{"formula": "heavily Cd-doped GaAlAs₂ (P-4m2) with 6.25% substitution on the Al sublattice (6.8×10²⁰ cm⁻³)", "case": "neutral dopants arranged periodically in an ordered alloy, fixed undoped r2SCAN cell, without spin-orbit interaction", "xc": "HSE06 on r²SCAN geometries", "remark": "not checked against measurements", "energy of the Γ valley above the CBM (undoped) [eV]": 0.051, "conduction valley shift (E_Γ − E_c)_doped − (E_Γ − E_c)_undoped [eV]": -0.008, "energy of the conduction-band valley on the Γ→M line at 0.94 of its length relative to the CB minimum, undoped host [eV]": 0.254, "Δ(E_valley − E_CBM) on doping for the conduction valley at fraction 0.94 from Γ toward M [eV]": 0.036}
{"formula": "GaAlAs2 (P-4m2) with Mg on 12.5% of the Al sites (1.4×10²¹ cm⁻³)", "case": "ordered alloy, periodic array of neutral dopants, at the undoped r2SCAN lattice, no spin-orbit coupling", "xc": "HSE06 on r²SCAN geometries", "remark": "not checked against measurements", "energy of the Γ valley above the CBM (undoped) [eV]": 0.049, "conduction valley shift (E_Γ − E_c)_doped − (E_Γ − E_c)_undoped [eV]": -0.012, "energy of the conduction-band valley on the Γ→M line at 0.94 of its length relative to the CB minimum, undoped host [eV]": 0.254, "Δ(E_valley − E_CBM) on doping for the conduction valley at fraction 0.94 from Γ toward M [eV]": 0.022}
{"formula": "Ge (Fd-3m) doped with 1.56 at.% substitutional Se (6.8×10²⁰ cm⁻³)", "case": "periodically repeated neutral dopants, lattice constants fixed at the undoped r2SCAN values, no SOC, L-point conduction band edge", "xc": "LAK on r²SCAN geometries", "remark": "not checked against measurements; its carriers are neither clearly free nor bound", "energy of the Γ valley above the CBM (undoped) [eV]": 0.032, "conduction valley shift (E_Γ − E_c)_doped − (E_Γ − E_c)_undoped [eV]": -0.034, "E_Δ − E_CBM (undoped, valley at k = 0.81 k_X) [eV]": 0.301}